crystal, system, method, remark, result
gaseous BCl(NEt2), name: chloro(diethylamido)boron, ωB97M-V//ωB97X-D3(BJ), -, E(cation//cation) − E(cation//neutral) -1.62 eV; ΔE for anion relaxation from the neutral equilibrium structure -0.45 eV
gaseous NF, name: nitrogen monofluoride, ωB97M-V//ωB97X-D3(BJ), -, E(cation//cation) − E(cation//neutral) -0.51 eV
gaseous MoO2(acac)2, name: bis(acetylacetonato)dioxomolybdenum, ωB97M-V//ωB97X-D3(BJ), -, E(cation//cation) − E(cation//neutral) -0.65 eV; ΔE for anion relaxation from the neutral equilibrium structure -0.69 eV
gaseous TiF3, name: titanium trifluoride, ωB97M-V//ωB97X-D3(BJ), -, E(cation//cation) − E(cation//neutral) -0.43 eV; ΔE for anion relaxation from the neutral equilibrium structure -0.09 eV
gaseous SnMe2(CF3), name: dimethyl(trifluoromethyl)tin, ωB97M-V//ωB97X-D3(BJ), -, E(cation//cation) − E(cation//neutral) -0.99 eV; ΔE for anion relaxation from the neutral equilibrium structure -0.65 eV
gaseous Pt(cod), "name: (1,5-cyclooctadiene)platinum", ωB97M-V//ωB97X-D3(BJ), -, E(cation//cation) − E(cation//neutral) -1.75 eV; ΔE for anion relaxation from the neutral equilibrium structure -0.01 eV
gaseous RhO(OH)2, name: dihydroxooxorhodium, ωB97M-V//ωB97X-D3(BJ), a ground state's spin is unsure, E(cation//cation) − E(cation//neutral) -0.12 eV; ΔE for anion relaxation from the neutral equilibrium structure -0.25 eV
gaseous SnMe3(NMe2), name: (dimethylamido)trimethyltin, ωB97M-V//ωB97X-D3(BJ), -, E(cation//cation) − E(cation//neutral) -0.61 eV
gaseous CF4, name: carbon tetrafluoride, ωB97M-V//ωB97X-D3(BJ), -, ΔE for relaxation of the cation from the neutral geometry to a weakly bound fragment complex -1.41 eV
gaseous HfCl2(NMe2)2, name: dichlorobis(dimethylamido)hafnium, ωB97M-V//ωB97X-D3(BJ), -, E(cation//cation) − E(cation//neutral) -0.61 eV
gaseous TiFCl, name: chlorofluorotitanium, ωB97M-V//ωB97X-D3(BJ), -, E(cation//cation) − E(cation//neutral) -0.25 eV
gaseous W(NtBu)2, name: bis(tert-butylimido)tungsten, ωB97M-V//ωB97X-D3(BJ), spin-contaminated, E(cation//cation) − E(cation//neutral) -0.06 eV; ΔE for anion relaxation from the neutral equilibrium structure -0.18 eV
gaseous SiMe2Et, name: ethyldimethylsilicon, ωB97M-V//ωB97X-D3(BJ), -, E(cation//cation) − E(cation//neutral) -1.04 eV; ΔE for anion relaxation from the neutral equilibrium structure -0.56 eV
gaseous ReO2Br, name: bromodioxorhenium, ωB97M-V//ωB97X-D3(BJ), -, E(cation//cation) − E(cation//neutral) -0.13 eV; ΔE for anion relaxation from the neutral equilibrium structure -0.23 eV
gaseous ZrCl3(OCH2CF3), "name: trichloro(2,2,2-trifluoroethoxo)zirconium", ωB97M-V//ωB97X-D3(BJ), -, ΔE for cation relaxation from the neutral equilibrium structure to a rearranged structure -1.12 eV; ΔE for anion relaxation from the neutral equilibrium structure -0.79 eV
gaseous Mg(iPr-amd), "name: (N,N'-diisopropylacetamidinato)magnesium", ωB97M-V//ωB97X-D3(BJ), -, E(cation//cation) − E(cation//neutral) -0.17 eV; ΔE for anion relaxation from the neutral equilibrium structure -0.14 eV
gaseous FeI2(CO)4, name: tetracarbonyldiiodoiron, ωB97M-V//ωB97X-D3(BJ), -, ΔE for cation relaxation from the neutral equilibrium structure to a rearranged structure -0.73 eV; ΔE for anion relaxation from the neutral equilibrium structure -0.63 eV
gaseous GeF4(PH3), name: tetrafluoro(phosphine)germanium, ωB97M-V//ωB97X-D3(BJ), -, ΔE for relaxation of the cation from the neutral geometry to a weakly bound fragment complex -1.93 eV
gaseous VH, name: vanadium monohydride, ωB97M-V//ωB97X-D3(BJ), -, E(cation//cation) − E(cation//neutral) -0.03 eV; ΔE for anion relaxation from the neutral equilibrium structure -0.01 eV
gaseous GeMe3(SiH3), name: trimethyl(silyl)germane, ωB97M-V//ωB97X-D3(BJ), -, E(cation//cation) − E(cation//neutral) -0.87 eV
gaseous Ga(vinyl)3, name: trivinylgallium, ωB97M-V//ωB97X-D3(BJ), -, E(cation//cation) − E(cation//neutral) -0.93 eV
gaseous AsHI, name: hydridoiodoarsenic, ωB97M-V//ωB97X-D3(BJ), -, E(cation//cation) − E(cation//neutral) -0.07 eV; ΔE for anion relaxation from the neutral equilibrium structure -0.11 eV
gaseous SiCl2(NHMe2), name: dichloro(dimethylamine)silicon, ωB97M-V//ωB97X-D3(BJ), -, E(cation//cation) − E(cation//neutral) -0.81 eV
gaseous GeMe2F, name: fluorodimethylgermanium, ωB97M-V//ωB97X-D3(BJ), -, E(cation//cation) − E(cation//neutral) -1.16 eV; ΔE for anion relaxation from the neutral equilibrium structure -0.68 eV
gaseous Ti(NEt2)2, name: bis(diethylamido)titanium, ωB97M-V//ωB97X-D3(BJ), -, ΔE for cation relaxation from the neutral equilibrium structure to a rearranged structure -0.55 eV
gaseous SiHCl, name: chlorosilylene, ωB97M-V//ωB97X-D3(BJ), -, E(cation//cation) − E(cation//neutral) -0.32 eV; ΔE for anion relaxation from the neutral equilibrium structure -0.16 eV
gaseous SiPhCl2, name: dichloro(phenyl)silicon, ωB97M-V//ωB97X-D3(BJ), -, E(cation//cation) − E(cation//neutral) -1.17 eV; ΔE for anion relaxation from the neutral equilibrium structure -0.86 eV
gaseous SnCl4(py), name: tetrachloro(pyridine)tin, ωB97M-V//ωB97X-D3(BJ), DFT may falsely share the charge between the ion's pieces, ΔE for relaxation of the cation from the neutral geometry to a weakly bound fragment complex -1.12 eV
gaseous MgI, name: magnesium monoiodide, ωB97M-V//ωB97X-D3(BJ), -, E(cation//cation) − E(cation//neutral) -0.04 eV; ΔE for anion relaxation from the neutral equilibrium structure -0.24 eV
gaseous BBr3(SMe2), name: tribromo(dimethyl sulfide)boron, ωB97M-V//ωB97X-D3(BJ), DFT may falsely share the charge between the ion's pieces, ΔE for relaxation of the cation from the neutral geometry to a weakly bound fragment complex -0.57 eV
gaseous B(OEt)2, name: diethoxoboron, ωB97M-V//ωB97X-D3(BJ), -, E(cation//cation) − E(cation//neutral) -2.10 eV; ΔE for anion relaxation from the neutral equilibrium structure -0.50 eV
gaseous InMe(iBu), name: isobutyl(methyl)indium, ωB97M-V//ωB97X-D3(BJ), -, E(cation//cation) − E(cation//neutral) -1.02 eV; ΔE for anion relaxation from the neutral equilibrium structure -0.48 eV